r2SCAN meta-GGA predicts that Li3CaAg2 intermetallic (space group C2/m) has a shear modulus G of 12 GPa and a Young's modulus E of 32 GPa. r²SCAN+rVV10 predicts that AgSb2Te3Cl (space group P2_1/m) has a magnetic moment per atom of 0.00 μB/atom.